Si dangling bond with O_3 back-bonding and an added F, near the SiO2-on-Si(001) interface of model 2, 2.6 Å into the amorphous SiO2 from interface 1 | r²SCAN (remark: one site in one model; the site was built around H, so may be tight; a lower structure may be missing; not checked against measurements) | binding energy (positive if bound) relative to interstitial F 5.4 Å into the amorphous SiO2 (Fermi level at the VBM of Si): 4.04 eV | binding energy (positive if bound) relative to interstitial F 5.4 Å into the amorphous SiO2 (Fermi level at mid-gap of Si): 3.67 eV | binding energy (positive if bound) relative to interstitial F 5.4 Å into the amorphous SiO2 (Fermi level at the CBM of Si): 3.29 eV